First-principles data

According to PBEsol on HSE06 geometries, Pd_Al in alpha-alumina [No. 167] (charge -1, spin 1, about C3 symmetry, nucleus: Al with 6 O at 1.81 to 1.99 Å, 3.56 Å from the atom with the most spin, mean of 3 alike) has a ²⁷Al quadrupolar coupling constant of -4.20 MHz and a net spin within the atom's Voronoi cell of 0.003 electrons.
At the PBEsol on HSE06 geometries level, Be on Al's site next to Ge on Al's site in wurtzite AlN [P63mc] (charge +1, spin 1/2, about C1 symmetry, nucleus: Al with 4 N at 1.86 to 1.90 Å, 1.88 Å from the atom with the most spin) shows a ²⁷Al quadrupolar coupling constant of -3.85 MHz and a net spin within the atom's Voronoi cell of 0.001 electrons.